Calculated properties

Si in place of Hf at the (-111) twin boundary in m-HfO<sub>2</sub>, q = 0, boundary area per solute 1.32 nm² | r²SCAN (remark: not checked against measurements) | solute binding energy at the most stable site relative to a substitutional site in bulk HfO<sub>2</sub>, negative if bound -1.47 eV